First-principles data

SiC in R3m, #160, neutral carbon on the silicon site (C(Si)), -1% biaxial strain in the (111) plane, 54-atom supercell by PBE → avg. 1NN radial relaxation around the defect (+ outward, − inward) -0.213 angstrom, maximum host-atom displacement 0.223 angstrom
ordered SnS1.5Se0.5 in Pmn21, #31, sheet, 1 monolayer by HSE06@PBE → calculated minimum vertical band gap 1.855 eV
BeAl2O4 in P21/m by PBEsol → hole effective mass mh* harmonically averaged over directions 2.295 m₀
alpha-cristobalite-like CO2 in P41212, #92, (001) face, t_film = 4.2 Å by WC → ionization potential 8.8 eV